{"formula": "a-WO3 (4.1 OH/nm², model of W native oxide) vs. a-SiO2 (4.1 OH/nm²)", "case": "initial uptake of MoCl5 with no inhibitor, precursor supplied at 10 Pa", "xc": "transition-state theory on rev-vdW-DF2//r2SCAN+rVV10 (no better than guessing on published processes)", "remark": "this method missed its lab check on sticking probabilities; first steps on ideal surfaces, not a film's selectivity; one patch of a glass that a learned potential made; the limits are for a further step that takes 1 s or no time; the slab has a lower form; this approach missed its lab check on selectivity; uptake on SiO2 may be too low; uptake on oxidised W may be too low", "lower limit of log10 of the uptake rate on oxidised W over that on SiO2 at 250 °C": -2.3, "lower limit of log10 of the uptake rate on oxidised W over that on SiO2 at 400 °C": -1.6, "lower limit of log10 of the uptake rate on oxidised W over that on SiO2 at 550 °C": -1.3, "log10(r_ox-W/r_SiO2) upper bound (250 °C)": 1.5, "log10(r_ox-W/r_SiO2) upper bound (400 °C)": 1.4, "log10(r_ox-W/r_SiO2) upper bound (550 °C)": 1.2}